Task: estimate the RPBE//rev-vdW-DF2 result for the reaction Rh(acac)* + H* → Rh* + Hacac* on Rh(100) (Hacac: acetylacetone (enol), acac: acetylacetonate).
Answer: activation energy relative to the separately adsorbed reactants 1.10 eV